[HSE06 hybrid DFT] As3Ga2In2Sb (P4mm) (remark: doubtful: the cell and its end members may not have kept one structure): InGaSb2–InGaAs2 mixing energy (P4/nmm endmembers as reference) = -0.156 meV/atom